amorphous InGaZnO4, O atom (bonded to 1 In, 1 Ga and 1 Zn; 3.60 Å from the defect) at an O vacancy holding one H (charge +1; as H on metal; the missing O was bonded to 1 In, 1 Ga and 1 Zn; nearest metals Zn at 1.9 Å, Ga at 2.0 Å, In at 2.2 Å, Ga at 2.6 Å and Ga at 2.9 Å)
functional: r2SCAN
remark: not checked against measurements; a learned potential made the glass; without the cell's charged background, about 0.2 eV higher per unit of positive charge; with the core hole its sign may differ
O 1s binding energy shift without final-state effects, relative to the O average in the defect-free film: -0.40 eV
initial-state O 1s core-level binding energy shift relative to the same atom in the defect-free structure: 0.11 eV